First-principles data

crystal, space group, case, theory, specific surface energy [J/m^2]
Na5(CN2)2(N3), "I4/mmm, #139", (100) face, r2SCAN meta-GGA, 0.58
(101) NaY2Mg2AsS4 surface, "C2/m, #12", -, r2SCAN meta-GGA, 0.52
(110) TeSeO4 surface, "P4_2/m, #84", -, r²SCAN+rVV10, 0.56
(11-26) calcite-type GaBO3 surface, -, -, r2SCAN meta-GGA, 1.19
(001) TiV3O surface, "P4/nmm, #129", -, r2SCAN meta-GGA, 2.68
HgBe3Te4, I-42m, (110) surface, r2SCAN meta-GGA, 0.32
(111) Sr4Ga11Ge12 surface, "Pm-3n, #223", -, r2SCAN meta-GGA, 0.70
(131) Lu2Sc4SiS5 surface, "Cm, #8", -, r2SCAN meta-GGA, 0.73